CsTlSn2F6 (Amm2, no. 38) / r2SCAN+rVV10 / electron effective mass me* along the a direction 0.65 m_e / effective electron mass in the c direction 0.85 m_e / me* along b 1.5 m_e